Simulation summary

compound & symmetry & system & functional & remark & shear modulus G at small strain [GPa] \\
\hline
TaAl3 & I4/mmm & D022 structure, in shear on (010) along [100], other stresses relaxed & r²SCAN & - & 148 \\
TiN & No. 225 & in shear on (001) along [100], other stresses relaxed & r²SCAN & - & 184 \\
Pt & No. 225 & in shear on (111) along [11-2], other stresses relaxed & r²SCAN & a lower, probably false magnetic state was set aside & 45 \\
AlN & No. 186 & wurtzite structure, in shear on (10-10) along [0001], other stresses relaxed & r²SCAN & - & 124 \\
GaAs & No. 216 & in shear on (110) along [001], other stresses relaxed & r²SCAN & - & 59 \\
C & Fd-3m & in shear on (110) along [001], other stresses relaxed & r²SCAN & - & 591 \\
InP & No. 216 & in shear on (110) along [001], other stresses relaxed & r²SCAN & - & 46 \\
LiNbO3 & R3c & LiNbO3-type structure, in shear on (01-12) along [01-1-1], other stresses relaxed & r²SCAN & - & 78 \\
ZrB₂ & No. 191 & AlB2-type structure, in shear on (11-22) along [-1-123], other stresses relaxed & r²SCAN & - & 188 \\
Cu & No. 225 & in shear on (111) along [-1-12], other stresses relaxed & r²SCAN & - & 38 \\
HfO₂ & No. 14 & baddeleyite structure, axes a < b < c, β = 100°, in shear on (011) along [-100], other stresses relaxed & r²SCAN & - & 112 \\
MgO & No. 225 & in shear on (110) along [1-10], other stresses relaxed & r²SCAN & - & 111 \\
CoSi₂ & No. 225 & fluorite-type structure, in shear on (001) along [110], other stresses relaxed & r²SCAN & - & 104 \\
CdTe & No. 216 & in shear on (111) along [11-2], other stresses relaxed & r²SCAN & - & 10.5 \\
Mo & No. 229 & in shear on (123) along [11-1], other stresses relaxed & r²SCAN & - & 135 \\
Al₂O₃ & No. 167 & corundum-type structure, in shear on (0001) along [-1100], other stresses relaxed & r²SCAN & - & 151 \\